{"formula": "oxygen vacancy close to the interface between amorphous SiO₂ and (010) β-Ga₂O₃", "case": "0.4 Å into the amorphous SiO2 from interface 1, at a site bonded to 2 Ga + 1 Si", "xc": "HSE06", "remark": "one site in one model; a metastable level; not converged with the cell's size; this method missed its lab check", "trap energy E_T − E_V for the +1/0 transition, with respect to the a-SiO₂ valence band [eV]": 2.97, "E_C − E_t (+1/0, a-SiO₂) [eV]": 4.51}